{"compound": "diniobium carbide", "space_group": "Pnma, orthorhombic", "system": "(1 0 0) facet, 10.9 Å slab", "lab value": "bulk NbC0.5 (alloy, orthorhombic): band gap 0 eV (a metal, no gap)", "method": "GGA-PBE", "calculated band gap [eV]": 0.00}
{"compound": "Al2GaP2As", "space_group": "P3m1, trigonal", "system": "(11-20) facet, 3.9 Å slab", "method": "HSE06+D3(BJ)", "calculated band gap [eV]": 2.79}